Sr2Zr2OSe5 (Amm2), at 4.5 GPa
functional: DFT-PBE
volume: 24 Å³ per atom

ZrSi₃O₈ (C2/m)
functional: DFT-HSE06
theoretical VBM–CBM gap: 4.9 eV

AlScYN₃ (P3m1), -2.4% biaxial strain in the (10-10) plane
functional: DFT-PBEsol
volume: 11 Å³ per atom

Cu2FeSnS4 (Fmm2)
functional: DFT-PBEsol
max. atomic spin moment ms: 2.980 μ_B

PbCsCl₃ (I4/mcm)
functional: DFT-r2SCAN
remark: doubtful: it includes the strain energy of another functional's geometry
E_form: -1.8 eV/atom

Ge₇Si₅ (P3m1)
functional: GFN1-xTB (tight binding)
volume: 23 Å³ per atom

Al₂BiLaO₆ (I4̄2m)
functional: DFT-PBEsol
E_form: -2.8 eV/atom

Pb2HfTiO6 (P4mm), started as P4mm
functional: DFT-PBE
unit-cell edge length a: 5.685 Å
lattice parameter c: 4.298 Å
ρ_calc: 8.807 g cm⁻³
mean NN distance: 2.058 Å
minimum Pb–neighbor distance d_min: 2.554 Å